PBE+rVV10L run on monoclinic Mo4SSe5Te2 (No. 6) finished: harmonic average of the effective mass of holes over crystal directions = 1.140 m0
DFT-LDA run on monoclinic Al3As7Ga4 (No. 8) finished: harmonic average of the effective mass of holes over crystal directions = 0.147 m0
DFT (PBE) run on tetragonal BaO6PbSn2 (No. 123), -1.6% biaxial strain in the (001) plane (remark: doubtful) finished: harmonic average of the effective mass of holes over crystal directions = 1.443 m0, energy relative to the unstrained structure = 7.175 meV per atom
r2SCAN meta-GGA run on 21R-CSi, +1.6% biaxial strain in the (0001) plane finished: harmonic average of the effective mass of holes over crystal directions = 0.488 m0 [experiment: unstrained CSi (phase not stated): hole mass = 1 m_e (mean value)]
DFT-LDA run on monoclinic Ge4SSe3 (No. 9) finished: harmonic average of the effective mass of holes over crystal directions = 1.609 m0
r2SCAN meta-GGA run on orthorhombic BaHf2O6Sr (No. 38) (remark: doubtful) finished: harmonic average of the effective mass of holes over crystal directions = 1.301 m0
DFT (PBE) run on wurtzite SnC (P63mc), +1.5% biaxial strain in the (0001) plane finished: harmonic average of the effective mass of holes over crystal directions = 0.173 m0, energy relative to the unstrained structure = 6.485 meV per atom, mean biaxial stress (tension positive) = 4.270 GPa
rSCAN run on rhombohedral MgS3Se2Zn4 (No. 160), -2.4% biaxial strain in the (0001) plane, other dimensions held finished: harmonic average of the effective mass of holes over crystal directions = 0.420 m0
DFT-LDA run on BiBr3 (P6322), -1.5% biaxial strain in the (0001) plane finished: harmonic average of the effective mass of holes over crystal directions = 3.306 m0, energy relative to the unstrained structure = 1.882 meV per atom, mean biaxial stress (tension positive) = -0.617 GPa
DFT (PBE) run on rhombohedral CdMnO6Ti2 (No. 146) (remark: doubtful) finished: harmonic average of the effective mass of holes over crystal directions = 4.436 m0
DFT (PBEsol) run on trigonal O4SiTi (No. 164) finished: harmonic average of the effective mass of holes over crystal directions = 1.119 m0
DFT (PBE) run on monoclinic O6TiWZn (No. 8) (remark: doubtful) finished: harmonic average of the effective mass of holes over crystal directions = 1.836 m0
MS2 run on Cd2SSe (P3m1) finished: harmonic average of the effective mass of holes over crystal directions = 0.374 m0
DFT (PBE) run on cubic Al4NP3 (No. 215) finished: harmonic average of the effective mass of holes over crystal directions = 0.409 m0, arithmetic mean of the Voigt and Reuss shear moduli = 57.70 GPa, VRH Young's modulus = 144.6 GPa, single-crystal elastic constant C11 = 150.6 GPa, single-crystal elastic constant C12 = 70.83 GPa
r2SCAN meta-GGA run on cubic perovskite CaHfO3 (remark: doubtful) finished: harmonic average of the effective mass of holes over crystal directions = 1.310 m0
DFT-LDA run on orthorhombic GeO6Zr2 (No. 71) (remark: doubtful) finished: harmonic average of the effective mass of holes over crystal directions = 1.086 m0